DFT results

Q: What does optB86b-vdW give for a bilayer of WSSe (S-W-Se from the bottom) on WSSe (Se-W-S from the bottom) in AbA BcB stacking (under a vertical pressure of 1 GPa, sites lettered from the bottom, anions in capitals) (remark: not checked against measurements; sensitive to the choice of valence shells)?
A: The vertical separation between the closest atomic planes of neighboring layers is 2.913 Å.

Task: estimate the optB86b-vdW result for a bilayer of GaSe-type GaInS2 (S-Ga-In-S from the bottom) on PtSe2 in AbC AccA stacking (sites lettered from the bottom, anions in capitals, strained to a common lattice) (remark: not checked against measurements; sensitive to the choice of valence shells).
Answer: vertical separation between the closest atomic planes of neighboring layers 2.996 Å

Task: estimate the LDA result for a bilayer of GaSe-type GaInS2 (S-In-Ga-S from the bottom) on ZrS2 in AbC AccA stacking (sites lettered from the bottom, anions in capitals, strained to a common lattice) (remark: not checked against measurements).
Answer: vertical separation between the closest atomic planes of neighboring layers 2.828 Å, electrostatic potential difference (vacuum above minus vacuum below) 422.0 mV, interlayer shear frequency ω_S in the rigid-layer model 18.0 cm-1 and LB mode frequency (rigid-layer approximation) 37.6 cm-1

Q: What does rev-vdW-DF2 give for a bilayer of GaSe-type Ga2SSe (Se-Ga-Ga-S from the bottom) on GaSe-type Ga2SSe (S-Ga-Ga-Se from the bottom) in AbbA BaaB stacking (sites lettered from the bottom, anions in capitals) (remark: not checked against measurements; sensitive to the choice of valence shells)?
A: The vertical separation between the closest atomic planes of neighboring layers is 3.264 Å.